{"compound": "HfTiC", "space_group": "R3m", "system": "-1% biaxial strain in the (0001) plane", "method": "MACE-MPA-0 (machine-learned potential)", "strain-induced change in total energy [meV atom⁻¹]": 3.213, "mean in-plane normal stress in the tension-positive convention [GPa]": -3.544}
{"compound": "ordered Mg0.5Zn0.5Te", "space_group": "P-4m2, tetragonal", "method": "PBE", "remark": "without LO-TO splitting", "highest phonon wavenumber at q = 0 (without LO–TO splitting) [cm-1]": 263}
{"compound": "MgZn3S2Se2", "space_group": "P3m1", "system": "at 8 GPa", "method": "GLLB-SC", "average electron effective mass [m0]": 0.21}
{"compound": "rhodium cobalt silicide RhCo3Si4", "space_group": "R3, rhombohedral", "system": "under biaxial strain of +1.6% in the (0001) plane", "method": "PBE", "strain-induced change in total energy [meV atom⁻¹]": 6.461, "mean in-plane normal stress in the tension-positive convention [GPa]": 5.673}
{"compound": "HfSi3C4", "space_group": "P3m1, trigonal", "method": "PBEsol", "average electron effective mass [m0]": 0.42}
{"compound": "Ti-Nb-Ru compound TiNbRu2", "space_group": "P4/mmm, tetragonal", "system": "under biaxial strain of -1% in the (001) plane", "method": "PBE", "atomic volume [Å^3/atom]": 15.3}
{"compound": "wurtzite AlN", "space_group": "P63mc", "system": "-1.5% uniaxial strain along [11-20]", "method": "PBE", "a [Å]": 3.127, "unit cell dimension c [Å]": 5.031, "mass density [g/cc]": 3.227, "⟨dNN⟩ [Å]": 1.893, "minimum distance from Al to its nearest neighbors [Å]": 1.893, "largest Al–ligand distance in the first coordination shell [Å]": 1.912, "experimental value": "unstrained AlN (P63mc): density 3.255 g/cm³ (ceramic, 98-99.8% purity); unstrained AlN (wurtzite, P63mc): a = 3.111, c = 4.978 Å (bulk macrocrystals)"}
{"compound": "zinc manganese fluoride ZnMnF5", "space_group": "C2/c, monoclinic", "method": "PBE+U", "net spin moment [μB per atom]": 0.00}